Simulation summary

Ta2Co in I4/mcm, -2% biaxial strain in the (001) plane by DFT-PBEsol -> electronic DOS in a window of about ±0.2 eV centered on the Fermi energy 0.806 states/eV per atom, strain-induced change in total energy 17.49 meV per atom, half-trace of the in-plane stress tensor (compression negative) -9.517 GPa
Ir2Ni in P-3m1, +2% uniaxial strain along [11-20] by r2SCAN+rVV10 -> electronic DOS in a window of about ±0.2 eV centered on the Fermi energy 1.089 states/eV per atom, avg. Fermi velocity vF 4.466 10⁵ m/s, spin polarization near EF -21.83 %, maximum spin magnetic moment on a single atom 0.518 Bohr magnetons, strain-induced change in total energy 7.635 meV per atom, uniaxial stress (tension positive) 9.036 GPa
V3Cu in Cmmm by DFT-HSE06 -> electronic DOS in a window of about ±0.2 eV centered on the Fermi energy 0.586 states/eV per atom, avg. Fermi velocity vF 5.067 10⁵ m/s
TiFeMo in Imma by DFT-PBEsol -> electronic DOS in a window of about ±0.2 eV centered on the Fermi energy 1.048 states/eV per atom, VRH shear modulus G 67.62 GPa, VRH Young's modulus 183.9 GPa, νH 0.360, polycrystalline longitudinal elastic wave velocity vl 6.283 km/s, polycrystalline shear wave velocity 2.938 km/s